Simulation summary

1. NiAsO₄ (I4₁md): HISS magnetization M 0.17 μ_B/atom
2. Nb₂RhCo₂ (P4/mbm), (1 0 0) slab, 13.5 Å film: r²SCAN N(E) within ~0.2 eV of EF 0.896 states/eV per atom